Task: estimate the r2SCAN+rVV10 result for CrTeBr (P-1).
Answer: net spin moment 1.0 μ_B/atom